Simulation summary

[DFT-r2SCAN] non-crystalline In–Ga–Zn oxide with [In]:[Ga]:[Zn] = 2:1:3, O atom (bonded to 2 In and 2 Zn; 3.01 Å from the defect) at an O vacancy holding one H (charge -1; as H on metal; the missing O was bonded to 2 In and 2 Zn; nearest metals Zn at 1.9 Å, In at 1.9 Å, Zn at 2.3 Å, In at 2.6 Å and Zn at 3.7 Å) (remark: not checked against measurements; a learned potential made the glass; it may ionize in a larger cell; metals trap two of the electrons, and in HSE06 such forms are almost never as stable as charge +1; without the cell's charged background, about 0.2 eV higher per unit of positive charge; with the core hole its sign may differ): initial-state oxygen 1s core-electron binding energy minus its mean value in the film without defects = -0.22 eV, O 1s binding energy shift without final-state effects, relative to the same atom in the absence of the defect = -0.11 eV
[r²SCAN ΔSCF on r²SCAN+rVV10 geometries] (111) face of silicon whose topmost atoms each carry a single hydrogen atom, O atom (in H2O4Ru; bonded to Ru, and to 2 Si of the surface; one of 2 alike) of reacted RuO4 (split into Ru (on Si), 2 × OH (with H from the slab, on Si) and 2 × O (on Si)), coverage = 0.87/nm2 (remark: not checked against measurements; other products may be lower; less sure, as electrons probably drifted into a level that the hole pulls down): O 1s BE shift (reference: O attached to Ru in RuO4 vapor) = -3.02 eV, O 1s final-state shift (screening part only) vs. Ru-bonded O in RuO4(g) = -1.48 eV
[DFT-r2SCAN] InAs (F-43m) with Ge on 3.7% of the As sites (6.6×10²⁰ cm⁻³), periodic array of neutral dopants, at the undoped r2SCAN+rVV10 lattice, site symmetry -43m (remark: not checked against measurements): mean Ge nearest-neighbour bond length = 2.589 angstrom, Ge displacement from the substitutional site = 0.00 angstrom, ⟨dNN⟩ of the replaced atom in the pure host = 2.634 angstrom
[PBE0-D3(BJ) on r²SCAN+rVV10 geometries] densified form of amorphous SiO2, one NH3 molecule, lowest-energy site in one cell, centered 2.37 Å from the nearest atom of the pristine glass, shortest contact N–Si 2.05 Å (remark: not checked against measurements; the glass is a bond-switching model): insertion energy (from the gas phase, negative when bound) = -0.60 eV
[LC-ωPBE-D3(BJ)/SMD//B3LYP-D4] Ge–Si bond oxidation by aqueous H2O2/HCl in the GeH2(SiH3)-SiH3 cluster model of SiGe, concerted oxidation pathway, 3 extra explicit waters, 1 mol L⁻¹ pre-associated etchant (remark: this method missed its lab check): relative Gibbs energy of the pre-reactive complex (25 °C, separated reactants as zero) = 28.7 kJ/mol, Gibbs energy of the transition state relative to the separated reactants (Ge-O forms, Si-O forms, Ge-Si breaks, O-O breaks and H transfer, 25 °C) = 163.4 kJ/mol, G(product complex) − G(separated reactants) at 25 °C = -419.1 kJ/mol
[ωB97M-V/SMD//B3LYP-D4] the aqueous reaction HCl + SiH(SiH3)3 → H2 + SiCl(SiH3)3, undissociated molecules at 1 mol/L in pure water, no explicit solvent (remark: checked against only a few measurements): ΔG of reaction (25 °C) = -56.3 kJ/mol, electronic reaction energy ΔE = -57.4 kJ/mol
[r²SCAN with HSE06 band edges] α-Al2O3 (space group R-3c), tantalum on the aluminum site, under the most favourable growth conditions for the dopant, Δμ_Ta = -0.03 eV and Δμ_Al = -1.7 eV relative to the elemental phases (remark: not checked against measurements): charge-state +2 formation energy (EF at the VB maximum) = -6.23 eV, charge-state +1 formation energy (EF at the VB maximum) = -1.71 eV, charge-state 0 formation energy (EF at the VB maximum) = 3.89 eV, charge-state -1 formation energy (EF at the VB maximum) = 10.74 eV, charge-state -2 formation energy (EF at the VB maximum) = 18.60 eV, charge-state -3 formation energy (EF at the VB maximum) = 27.11 eV
[RPBE//rev-vdW-DF2] breakdown of CHCN already adsorbed on molybdenum (110) into CH* and CN* (remark: not checked against measurements): ΔEr (each adsorbed species calculated separately) = -0.98 eV
[one-shot HSE06 on r²SCAN+rVV10 orbitals and geometries] substrate-free Hf0.5Zr0.5O2 film with a thickness of 8 cation layers, cut parallel to the (011) plane of the polar Pca21 crystal, polar axis: c, ordering: alternate Hf/Zr planes, surface substitution: O → 2 F, count on each face: 2 per 37 Å² cell (remark: not checked against measurements; includes the effect of the field from its faces' net charge): slab excess energy over the bulk crystal and isolated HF and H2O at 0 K, divided by the combined area of both faces = -0.325 J/m2, ΔE vs. bulk m-phase (P21/c) and free HF and H2O at 0 K = -29.0 meV per cation
[PBE0-D3(BJ)//ωB97X-D3(BJ)] gas-phase dissociation GaMe(OMe)2 → GaMe(OMe) + OCH3 (remark: not checked against measurements): ΔE_diss(0 K) = 3.63 eV
[r²SCAN+rVV10] vacancy-compensated Gd-doped Hf0.5Zr0.5O2 (monoclinic, P21/c) with 6.25% Gd on cation sites and 1.56% vacancies on O sites, epitaxially strained to the (001) plane of the polar phase at 0% biaxial strain, in its own lowest-energy orientation, single Hf15Zr15Gd2O63 SQS (remark: not checked against measurements): ΔE vs. polar Pca21 film = -16.1 meV per formula unit
[B3LYP-D4/C-PCM with no outer waters] [HfF2(OH)2(H2O)2](aq), distorted octahedral, S = 0: highest harmonic vibrational frequency = 3853 cm-1
[optB88-vdW//r²SCAN+rVV10] amorphous Si3N4 with 4.3×10¹⁴ cm⁻² NH2 and 4.3×10¹⁴ cm⁻² NH, reaction Ru(dmbd)(CO)3 → Ru(dmbd)(CO)2* + CO (Ru(dmbd)(CO)3 = tricarbonyl(2,3-dimethylbutadiene)ruthenium), 1.16 nm² supercell (remark: not checked against measurements; its edge-sharing tetrahedra may be unusually reactive; one patch of a glass that a learned potential made; the slab has a lower form): reaction energy before product desorption, relative to the separated reactants = -0.19 eV, ΔE_rxn (separated reactants → separated products) = 0.02 eV, desorption energy of the gaseous by-product = 0.21 eV
[scalar-relativistic ωB97M-V] free pair of neutral gallium and cadmium atoms, different orbitals for different spins, lowest state found (remark: unlike r2SCAN's): number of excess majority-spin electrons at a distance of 1.4 Å = 1
[harmonic transition-state theory on rev-vdW-DF2] the reaction Ru(C6H6)(chd)* → Ru(chd)* + C6H6* on Ru(0001) precovered with 3.8 NH per nm², 1.59 nm² cell, chd: 1,3-cyclohexadiene (remark: this method missed its lab check on clean surfaces' barriers; the path may rise further; only an estimate, as no saddle converged; may be too fast, as any rise to the separated fragments isn't counted): log₁₀ of the forward rate constant kf (s⁻¹) at 200 °C = 2.9, log₁₀ of the forward rate constant kf (s⁻¹) at 300 °C = 4.5, log₁₀ of the forward rate constant kf (s⁻¹) at 400 °C = 5.7
[TASK on r²SCAN geometries] bulk GaAs (F-43m) in which 3.12% of the arsenic sites are occupied by germanium (impurity density 6.9×10²⁰ cm⁻³), periodic charge-neutral doping, pristine r2SCAN lattice constants, SOC not included (remark: the same calculation in HSE06 missed its lab check): increase in the optical gap ΔEg,opt = 0.341 eV, optical effective mass of holes m*_opt = 0.395 m_e, ωp (unscreened) = 1.55 eV
[ωB97M-V//ωB97X-D3(BJ)] cleavage of the Te(NH2)–Cl bond in gas-phase TeCl(NH2) (remark: not checked against measurements): ΔE_diss(0 K) = 2.75 eV
[ωB97X-D3(BJ)] the product complex of the gas-phase protolysis Rh(C2H4)2Cp + CH3OH → Rh(C2H4)2(CH3O) + CpH, singlet: d(Rh–C) for the bond broken by the reaction = 2.37 angstrom, Rh-C Mayer bond order (bond broken by the reaction) = 0.71, d(H–O) for the bond broken by the reaction = 4.83 angstrom, H-O Mayer bond order (bond broken by the reaction) = 0.00, d(Rh–O) for the bond formed by the reaction = 1.96 angstrom, Mayer bond order of the new Rh–O bond made by the reaction = 0.60
[r²SCAN+rVV10] pristine W(110), reaction Hf(OiPr)4 → C12H27HfO4* + H* (by C-H scission; Hf(OiPr)4 = tetraisopropoxohafnium) at a full inhibitor layer of butanethiol (bound by BuSH → C4H9* + S* + ½ H2; 2.7 per nm²), less one molecule per cell,, 1.48 nm² supercell (remark: not checked against measurements; a higher saddle may lie on the way; an unconfirmed saddle; the inhibitors move aside, over an unknown barrier): apparent barrier (transition state vs. separated reactants) = -0.95 eV, activation barrier relative to the adsorbed state = 1.19 eV, increase in TS energy caused by the inhibitor, relative to the uninhibited surface, each at its best site = 2.41 eV
[r²SCAN+rVV10] La,Ce-codoped t-Hf0.5Zr0.5O2 (P42/nmc) with 12.5% La and 6.25% Ce on the cation sublattice and 3.12% of O sites vacant for charge compensation, σ = 0, single SQS configuration, Hf13Zr13La4Ce2O62 (remark: the tetragonal cell is distorted, and is tetragonal only on average): volumetric mass density = 7.912 g/cm³, effective IR-active phonon frequency = 246 cm-1
[LC-ωPBE-D3(BJ)/SMD//B3LYP-D4] reaction CH3C(O)OOH + Ge(GeH3)4 → CH3COOH + Ge(GeH3)3(OGeH3) in aqueous solution, pure water as a continuum only, non-dissociated solutes at 1 mol/L (remark: checked against only a few measurements): ΔG of reaction (25 °C) = -330.0 kJ/mol
[DFT-HSE06] monoclinic HfO2 (space group P21/c), interstitial Au, charge +2, spin 1/2, about Ci symmetry, nucleus: Hf with 7 O at 2.04 to 2.22 Å, 2.99 Å from the atom with the most spin, mean of 2 alike (remark: hardly checked against measurements for such a metal; this charge is never the stable one; the isotropic part lacks core polarization): smallest-magnitude principal value of the ¹⁷⁷Hf hyperfine tensor = -5.13 MHz, ¹⁷⁷Hf principal hyperfine coupling constant (middle by magnitude) = -5.42 MHz, principal component of A(¹⁷⁷Hf) with the largest absolute value = -6.06 MHz
[HSE06 on r²SCAN+rVV10 geometries] Pca2_1 HfO2:(Y,Ce) with 12.5% Y and 6.25% Ce on the cation sublattice and 3.12% charge-compensating V_O on the O sublattice, zero external stress, single Hf26Y4Ce2O62 SQS cell, lowest-lying free (unconstrained) switching path found, 32-f.u. cell (remark: the polar phase is strongly distorted): calculated band gap (at the transition state) = 3.65 eV
[PBEsol on r²SCAN+rVV10 geometries] substrate-free ZrO2 film with a thickness of 6 cation layers, cut parallel to the (001) plane of the polar Pca21 crystal, polar axis c, each side gains 1 H2O for every 27 Å² cell, face names follow the film's polarization when cut (remark: not checked against measurements; the film left that phase as it relaxed, and what it became depends on the search; sensitive to the arrangement of H): E_vac at the face with positive polarisation charge referenced to E_vac at the face with negative polarisation charge = -0.11 eV